First-principles data

HSE06 predicts that Sc6IrCo5 (Cmmm) has a computed band-gap energy of 0.00 eV.
r²SCAN+D3(BJ) gives IrMnO4 (P2_1, no. 4) (remark: doubtful) an electronic DOS in a window of about ±0.4 eV centered on the Fermi energy of 0.367 states/eV per atom, a DOS spin polarization near EF of 56.99 %, a Voigt–Reuss–Hill shear modulus of 35.47 GPa, a Hill-averaged Young's modulus of 90.98 GPa, a largest local magnetic moment (spin contribution) of 2.837 μB and a Poisson's ratio (Voigt–Reuss–Hill average) of 0.282.
LDA gives MgSiCl6 (R-3, no. 148) a computed band-gap energy of 2.90 eV.
PBEsol gives PbTlBr3 (Pm-3m, no. 221) (remark: doubtful) an electron effective mass m* of 0.58 m0.
As measured, CrB2 (P6/mmm) has a = 2.969 Å (hexagonal) and a density of 5.2 g/cm³ (theoretical density). PBEsol gives AlB2-type CrB2 (P6/mmm) a cell parameter a of 2.953 Å, a c-axis length of 2.937 Å, a crystal density of 5.512 g/cm^3, a mean nearest-neighbour (NN) spacing of 1.887 Å, a distance from chromium to the closest atom in its first coordination shell of 2.250 Å and a maximum distance from Cr to its first-shell neighbors of 2.250 Å.
r2SCAN predicts that KAsHf2O6 (Amm2) (at 3 GPa) has a computed direct gap Eg,dir of 4.234 eV.
HSE06 predicts that InCuAl2O5 (P3m1, no. 156) (lattice fixed to that of Sc2CuInO5) (remark: doubtful: the k-mesh, or the interpolation on it, may be too coarse) has a largest local magnetic moment (spin contribution) of 0.045 μB.
r2SCAN gives Cu3AsS3Se (Aem2) an average volume per atom of 18.9 Å³ per atom.